## aqueous [Ba(C2HO4)(H2O)7]⁺, tricapped trigonal prismatic, singlet, ligand bound by 2 carboxyl O, protonated at carboxyl O; ligand, in any protonation state: oxalate
ωB97M-V/SMD//B3LYP-D4 with no outer waters results
Ba IAO atomic charge: 1.81 e
net IAO partial charge on the bound oxalate: -0.94 e
mean IAO partial charge on the H₂O ligands: 0.02 e
net atomic charge of the most positive H from IAO population analysis: 0.432 e